DFT results

orthorhombic HfZr2TiSi4 (space group Pmm2), pressure: 9 GPa by WC → N(E) within ~0.2 eV of EF 0.470 states/eV per atom
tetragonal BiInH6 (space group P4/mmm), P4/mmm atomic arrangement with 67% mixed pairs by MACE-MPA-0 (machine-learned potential) → energy difference ΔE with respect to the Fm-3m ordered configuration 12.44 meV atom⁻¹
Fe2Co3Ni3 (space group P4mm) by PET-OMat-S (machine-learned potential) (remark: without LO-TO splitting) → ω_max(Γ) 278 cm^-1
Fe2CoPd (space group P4/mmm), -3.6% biaxial strain in the (001) plane by RPBE → calculated energy band gap 0.00 eV
rhombohedral AuGaSSe (space group R3m) by PBE+D3(BJ) → E_form -0.09 eV/atom
cubic cobalt aluminum oxide (space group Fd-3m), under biaxial strain of +3.6% in the (001) plane, other dimensions fixed by PBEsol → lowest zone-center optical phonon frequency (negative if imaginary) 173.5 cm^-1
trigonal PbZn5Se6 (space group P3m1) by PBE → hole conductivity effective mass (directional harmonic mean) 0.422 m₀
InGa3Al2N6 (space group P3m1) by PET-OMAD-S (machine-learned potential) → bulk modulus B0 174 GPa
trigonal W4SSe7 (space group P3m1), +3.6% uniaxial strain parallel to [1-100] by HSE06@PBE → calculated lowest direct bandgap 1.356 eV
trigonal InGa3Se4 (space group P3m1) by HSE06+D3(BJ) → calculated lowest direct bandgap 1.380 eV
monoclinic GeSi2Sb4 (space group P21/m) by LAK → N(E) within ~0.4 eV of EF 0.303 states/eV per atom
CsLaNb2O7 (space group P4/mmm), +2% uniaxial strain along [100], other dimensions held by HSE06@PBE → calculated lowest direct bandgap 3.755 eV
monoclinic H2PbRu2As2O10 (space group C2/m) by r2SCAN (remark: not the ground state) → calculated energy band gap 0.64 eV
monoclinic Ga5AlN3Sb3 (space group Pm), +2% equibiaxial strain in (010) by MACE-MPA-0 (machine-learned potential) → atomic volume 23.5 A^3/atom
PtPdSi2 (space group Pmn21), +1.6% uniaxial strain along [100] by PBE → N(E) within ~0.2 eV of EF 0.226 states/eV per atom
Pd5AuSn2 (space group Amm2), at 12 GPa by WC+SOC → N(E) within ~0.2 eV of EF 0.342 states/eV per atom
MgSnZn2O4 (space group P-42m), at 4 GPa by PBE (remark: without LO-TO splitting) → ω_max(Γ) 474 cm^-1
trigonal NbMoN2 (space group P-3m1) by MACE-MPA-0 (machine-learned potential) → bulk modulus B0 384 GPa
NbWS4, nanosheet, biaxial in-plane strain ε = +2.4% by PBEsol (remark: without LO-TO splitting) → ω_max(Γ) 389 cm^-1
GdV2Fe10 (space group Immm) by PBE+U → atomic volume 13.0 A^3/atom
ScMn2O5 (space group Cmcm) by r2SCAN → largest on-site spin moment 3.440 μ_B
monoclinic Ge4S2SeTe (space group Pm), under biaxial strain of +2% in the (001) plane, other dimensions fixed by HSE06@PBE → calculated energy band gap 1.25 eV
InScN2 (space group Cm) by PET-OMat-S (machine-learned potential) (remark: without LO-TO splitting) → ω_max(Γ) 613 cm^-1
Zn2Sn3O8 (space group C2/m), at 3 GPa by PBE+D3(BJ) → atomic volume 12.5 A^3/atom